First-principles data

According to PBEsol, SnPbGe3Si3 (No. 6) (under biaxial strain of +0.8% in the (001) plane) has a maximum first-shell Ge–neighbour separation r_max of 2.672 Å and an out-of-plane strain ε⊥ for the (001) orientation of -0.549 %. At the PBEsol level, In (I4/mmm) (-1.5% biaxial strain in the (100) plane) shows a room-temperature resistivity of 7 μΩ-cm. In experiments on unstrained In (I4/mmm), the resistivity is 8.77 μΩ cm (295 K). At the BLYP level, LaAlPAs (Cm) shows a calculated bandgap energy of 0.3 eV. At the SevenNet-0 (machine-learned potential) level, ZrCu2Ga (No. 225) (-1.5% [111] uniaxial strain) (remark: without LO-TO splitting) shows a highest optical phonon frequency at Γ of 177 cm^-1. According to rVV10, N2Te3O2 (No. 15) (remark: doubtful) has a volume of 19 Å³/atom. According to r2SCAN, Sr3Be3Sb2AsH3 (R3) has a volume of 18 Å³/atom. At the r2SCAN level, FeSi (Pm-3m) (at 6 GPa) shows a volume of 10 Å³/atom. According to PBEsol+D3(BJ)-ATM, In2Al2PAs3 (No. 115) has a volume of 24 Å³/atom. At the PBEsol level, Hg4Se3Te (R3m) (+2.4% biaxial strain in the (11-20) plane) shows a lowest zone-center optical phonon frequency (negative if imaginary) of 19.05 cm^-1. According to EAM (force field), TiCu2 (Cmcm) (remark: doubtful: it relaxed to a cell whose proportions differ from the given one's by over 8%) has a volume of 14 Å³/atom. According to MS1, defect chalcopyrite MgGa2Se4 has a volume of 26 Å³/atom. At the r2SCAN level, Mg2Sc2Zr (No. 139) shows a basal-plane ρe-ph at 300 K of 28.03 μΩ-cm, a phonon-limited resistivity along the c axis at 300 K of 97.67 μΩ-cm, an EPC constant λ of 0.441 and a mean free path le of conduction electrons at 300 K of 6.306 nm. At the PBEsol level, MoN (No. 194) shows a lowest zone-center optical phonon frequency (negative if imaginary) of 116.0 cm^-1. At the BLYP level, SnGe4 (No. 160) (P = 1.5 GPa) shows a DOS near EF (about ±0.2 eV) of 0.080 states/eV per atom. According to SCAN, PbSi3 (P-4m2) (on the lattice of SnSi3) has a DOS near EF (about ±0.2 eV) of 0.040 states/eV per atom. At the SCAN+rVV10 level, Rb2CaCl2Br2 (No. 139) (remark: doubtful) shows a harmonic average of the effective mass of holes over crystal directions of 2.176 m_0.